Calculated properties

Formula & Symmetry & System & Functional & Largest spin moment on one atom [μB] \\
\hline
NiCdCl$_4$ & C2/m & +2.4% [010] uniaxial strain, lateral dimensions fixed & LDA+U & 1.682 \\